{"compound": "TaNbV", "space_group": "No. 74", "method": "DFT (PBEsol)", "bulk modulus B [GPa]": 201}
{"compound": "YAg3Ge", "space_group": "No. 99", "method": "DFT (PBEsol)", "bulk modulus B [GPa]": 90}
{"compound": "Tl2GaAl2N5", "space_group": "No. 119", "method": "DFT (PBEsol)", "bulk modulus B [GPa]": 156}
{"compound": "CuGaSTe", "space_group": "No. 24", "method": "PET-MAD-S 1.6 (machine-learned potential)", "bulk modulus B [GPa]": 64}